First-principles data

Compound  Space group  System  Theory  Result
WNb3Se7Te  P3m1  +1.5% biaxial strain in the (0001) plane, other dimensions held  r2SCAN+D3(BJ)  elastic strain energy 5.634 meV atom⁻¹; average in-plane stress (σ$_{xx}$ + σ$_{yy}$)/2 (tensile > 0) 2.837 GPa
Cs$_{2}$SiCl$_{2}$F$_{4}$  I4/mmm  ε$_{biax}$ = +1% in the (110) plane, all other strains zero  PET-MAD-S 1.6 (machine-learned potential)  elastic strain energy 0.310 meV atom⁻¹; average in-plane stress (σ$_{xx}$ + σ$_{yy}$)/2 (tensile > 0) 0.224 GPa
Na$_{2}$HCl  R$\bar{3}$m  ε$_{biax}$ = +0.5% in the (10$\bar{1}$0) plane  PBEsol+D3(BJ)  elastic strain energy 0.139 meV atom⁻¹; average in-plane stress (σ$_{xx}$ + σ$_{yy}$)/2 (tensile > 0) 0.247 GPa
ordered MoS$_{1.5}$Se$_{0.5}$  P3m1  shear strain of +2.4% between the [11$\bar{2}$0] and [0001] directions  PET-OMAD-S+D3(BJ) (machine-learned potential)  elastic strain energy 0.742 meV atom⁻¹; shear stress 0.574 GPa
SnGeSeTe  Pmn21  -3% biaxial strain in the (010) plane  rev-vdW-DF2  elastic strain energy 14.13 meV atom⁻¹; average in-plane stress (σ$_{xx}$ + σ$_{yy}$)/2 (tensile > 0) -2.793 GPa
GeSiN2O  Cc  +3% biaxial strain in the (001) plane  PET-OMAD-S (machine-learned potential)  elastic strain energy 18.47 meV atom⁻¹; average in-plane stress (σ$_{xx}$ + σ$_{yy}$)/2 (tensile > 0) 7.681 GPa
ordered W$_{0.375}$Mo$_{0.625}$N  Cm  ε$_{biax}$ = +1% in the (001) plane  PET-MAD-S 1.6 (machine-learned potential)  elastic strain energy 2.736 meV atom⁻¹; average in-plane stress (σ$_{xx}$ + σ$_{yy}$)/2 (tensile > 0) 4.285 GPa
LaNi$_{3}$  R$\bar{3}$m  -2% [1$\bar{1}$00] uniaxial strain  GGA-PBEsol  elastic strain energy 2.140 meV atom⁻¹; uniaxial tensile stress (negative in compression) -2.443 GPa
AlInB$_{2}$Sb$_{4}$  P$\bar{4}$m2  ε$_{biax}$ = -1% in the (110) plane  PET-OMat-S (machine-learned potential)  elastic strain energy 1.701 meV atom⁻¹; average in-plane stress (σ$_{xx}$ + σ$_{yy}$)/2 (tensile > 0) -1.006 GPa
K$_{5}$AgS$_{3}$  P$\bar{6}$2m  ε$_{biax}$ = +1.5% in the (0001) plane, all other strains zero  GGA-PBE  elastic strain energy 1.578 meV atom⁻¹; average in-plane stress (σ$_{xx}$ + σ$_{yy}$)/2 (tensile > 0) 0.764 GPa
InGaAsSb  Cm  ε$_{biax}$ = +3% in the (010) plane  GGA-PBEsol  elastic strain energy 17.09 meV atom⁻¹; average in-plane stress (σ$_{xx}$ + σ$_{yy}$)/2 (tensile > 0) 3.050 GPa
Ga3Al3As5Sb  P3m1  -2% biaxial strain in the (0001) plane  GFN1-xTB (tight binding)  elastic strain energy 7.504 meV atom⁻¹; average in-plane stress (σ$_{xx}$ + σ$_{yy}$)/2 (tensile > 0) -2.605 GPa